{"formula": "Br2La2Sn", "sg": "R-3m", "xc": "r2SCAN+D3(BJ)", "volume [Å³ per atom]": 35.9}
{"formula": "C18H4F4N4S4", "sg": "P-1", "case": "at 4.5 GPa", "xc": "LDA", "theoretical band gap [eV]": 0.82}
{"formula": "Ag2As2BaCa", "sg": "P-3m1", "xc": "r²SCAN", "formation energy [eV per atom]": -0.91}
{"formula": "Ag2BRh4Sc2", "sg": "I4/mmm", "xc": "GGA-PBEsol", "lowest optical phonon at the zone centre (negative if imaginary) [cm⁻¹]": 86.51}
{"formula": "Na2O4RbV", "sg": "I-42m", "case": "on the lattice of KNa2VO4", "xc": "SCAN", "theoretical band gap [eV]": 4.35}
{"formula": "ordered Ta0.5Nb0.5B2", "sg": "P6/mmm", "xc": "r2SCAN+SOC", "volume [Å³ per atom]": 9.2}
{"formula": "CoNi3Cu2", "sg": "P-3m1", "xc": "r2SCAN+rVV10", "density of states within about 0.4 eV of the Fermi level [states/eV per atom]": 0.869, "spin polarisation near the Fermi level [%]": -64.62, "largest spin moment on one atom [μB]": 2.054}
{"formula": "Au4HfSc", "sg": "C2/m", "xc": "GGA-PBEsol", "density of states within about 0.2 eV of the Fermi level [states/eV per atom]": 0.219}
{"formula": "BrCN", "sg": "R3m", "xc": "r2SCAN+D3(BJ)", "hole mass (harmonic mean over directions) [m_e]": 1.658}
{"formula": "AlSbSe", "sg": "P21/m", "xc": "rev-vdW-DF2", "formation energy [eV per atom]": -0.46}
{"formula": "Al2N8Sc3Y3", "sg": "R3m", "case": "-1.5% uniaxial strain along [1-100]", "xc": "GGA-PBEsol", "remark": "doubtful: the gap is so narrow that the bands may be crossed or inverted", "theoretical smallest direct gap [eV]": 0.684}
{"formula": "Mn2Ge", "sg": "P63/mmc", "case": "spins alternating (11-20) planes", "xc": "GGA-PBEsol", "density [g/cm³]": 8.285, "mean distance to the nearest neighbour [Å]": 2.399}
{"formula": "ZrNbCr2Ge2", "sg": "P4mm", "xc": "PET-OMat-S (machine-learned potential)", "lowest optical phonon at the zone centre (negative if imaginary) [cm⁻¹]": -119.0}
{"formula": "Ge2Hf2Pd4Si2Zr", "sg": "Immm", "xc": "r2SCAN+rVV10", "density of states within about 0.4 eV of the Fermi level [states/eV per atom]": 0.293}
{"formula": "Cu2CdS4", "sg": "I41/a", "xc": "r²SCAN", "formation energy [eV per atom]": -0.22}
{"formula": "Ga2LaYZn2", "sg": "P-3m1", "xc": "r²SCAN", "formation energy [eV per atom]": -0.66}
{"formula": "F6In2MnZn", "sg": "Fm-3m", "case": "-2% uniaxial strain along [110]", "xc": "MACE-MPA-0 (machine-learned potential)", "volume [Å³ per atom]": 15.5}
{"formula": "L12 Fe3Ga", "sg": "Pm-3m", "case": "-1% uniaxial strain along [110]", "xc": "HSE", "density of states within about 0.2 eV of the Fermi level [states/eV per atom]": 0.407, "spin polarisation near the Fermi level [%]": -38.75, "largest spin moment on one atom [μB]": 2.879, "measured": "unstrained Fe3Ga (Fm-3m): ordered moment 2.18 μB (for Fe, 298 K, site D)"}
{"formula": "Li2O6SiW", "sg": "R3", "xc": "PET-OMat-S (machine-learned potential)", "bulk modulus [GPa]": 92}
{"formula": "HfPdSi", "sg": "Pnma", "case": "+3% biaxial strain in the (001) plane, other dimensions held", "xc": "r²SCAN", "energy relative to the unstrained cell [meV/atom]": 34.22, "mean in-plane stress, positive in tension [GPa]": 10.65}
{"formula": "Cl2In3NbP2", "sg": "Fmm2", "xc": "rev-vdW-DF2", "volume [Å³ per atom]": 25.2}
{"formula": "cubic antiperovskite Ba3OSn", "case": "+3% uniaxial strain along [001], other dimensions held", "xc": "r²SCAN", "theoretical band gap [eV]": 0.00}
{"formula": "PbS4Sb2", "sg": "R-3m", "xc": "r2SCAN+rVV10", "density [g/cm³]": 5.537, "mean distance to the nearest neighbour [Å]": 2.772, "lattice constant a [Å]": 3.965, "lattice constant c [Å]": 38.25, "mean distance from the Sb site to its 6 nearest neighbours [Å]": 2.784, "measured": "PbS4Sb2 (zinckenite, P63): density 5.21 g/cm³ (natural mineral, specific gravity)"}
{"formula": "AlCu2Rh2Ti3", "sg": "Pmm2", "xc": "GGA-PBEsol", "density of states within about 0.2 eV of the Fermi level [states/eV per atom]": 0.882}